Computed values

hexagonal Ba2SrMgTa2O9 (P63/mmc, #194)
functional: HSE06
computed direct band gap: 5.01 eV